First-principles data

Compound & Symmetry & Method & Result \\
\hline
MnAsS4 & C2/m & r2SCAN+rVV10 & saturation magnetization 0.23 T; spin polarization at the Fermi level -11 % \\
BiMnSe2 & R-3m & r2SCAN+rVV10 & saturation magnetization 0.47 T; spin polarization at the Fermi level 68 % \\
CeFeH5 & Immm & r²SCAN & saturation magnetization 0.076 T; spin polarization at the Fermi level 79 % \\
Sc2Mg & I4/mmm & r²SCAN & saturation magnetization 0.18 T; spin polarization at the Fermi level -25 % \\
CuAl2O4 & Cm & r2SCAN+U & saturation magnetization 0.044 T \\
Zr2PdGa3 & P63/mmc & r²SCAN & saturation magnetization 0.18 T; spin polarization at the Fermi level -30 % \\
La2Ni16Zn & R3m & r²SCAN & saturation magnetization 0.34 T; spin polarization at the Fermi level -66 % \\
MnNiPd14 & P4/mmm & r²SCAN & saturation magnetization 0.50 T; spin polarization at the Fermi level -53 % \\
Ce3CBi & Pm-3m & r²SCAN & saturation magnetization 0.28 T; spin polarization at the Fermi level 50 % \\
Ce3ZnAlS7 & P63 & r²SCAN & saturation magnetization 0.13 T \\
AmTiSbO6 & P312 & r²SCAN & saturation magnetization 0.59 T \\
Na5W14O44 & P-1 & r2SCAN+U & saturation magnetization 0.014 T; spin polarization at the Fermi level 88 % \\
Na3La2CeS6 & C2/m & r2SCAN+rVV10 & saturation magnetization 0.039 T \\
Ca4CeNp3N8 & R-3m & r²SCAN & saturation magnetization 0.43 T; spin polarization at the Fermi level 100 % \\
ordered FeSb1.5As0.5 & Pm & r²SCAN & saturation magnetization 0.089 T; spin polarization at the Fermi level 19 % \\
Sr2NiZn2P3 & P63/mmc & r²SCAN & saturation magnetization 0.016 T; spin polarization at the Fermi level -54 % \\
MnZn5 & P4/mmm & r²SCAN & saturation magnetization 0.48 T; spin polarization at the Fermi level -33 % \\
CsCuMn2Cl8 & P-3 & r2SCAN+U+rVV10 & saturation magnetization 0.31 T \\
Ca8Ga2Ge & C2/m & r²SCAN & saturation magnetization 0.064 T; spin polarization at the Fermi level 69 % \\
Fe2PtGa & P4/mmm & r²SCAN & saturation magnetization 1.22 T; spin polarization at the Fermi level -40 % \\
V2MnFe & P4/mmm & r²SCAN & saturation magnetization 0.22 T; spin polarization at the Fermi level 50 % \\
Ca4Au & Pm-3m & r²SCAN & saturation magnetization 0.009 T; spin polarization at the Fermi level 13 % \\
NaLiMoF6 & C2/c & r2SCAN+U & saturation magnetization 0.20 T \\
Sc2Bi & P4/nmm & r²SCAN & saturation magnetization 0.075 T; spin polarization at the Fermi level 11 % \\
Sc12MgNi6 & Im-3 & r²SCAN & saturation magnetization 0.077 T; spin polarization at the Fermi level -23 % \\
Fe3OF5 & C2/m & r2SCAN+U & saturation magnetization 0.11 T \\
Pa2ZnAl3 & P63/mmc & r²SCAN & saturation magnetization 0.12 T; spin polarization at the Fermi level 27 % \\
Ca2Ag3F8 & C2/m & r²SCAN & saturation magnetization 0.065 T; spin polarization at the Fermi level -100 % \\
LaCrF7 & P21/c & r2SCAN+U & saturation magnetization 0.17 T \\
Na2AlCrF8 & Cmmm & r2SCAN+U & saturation magnetization 0.24 T \\
Ni7Rh3 & C2/m & r²SCAN & saturation magnetization 0.87 T; spin polarization at the Fermi level -65 % \\
Ba3SrAu & Cm & r²SCAN & saturation magnetization 0.012 T; spin polarization at the Fermi level 10 % \\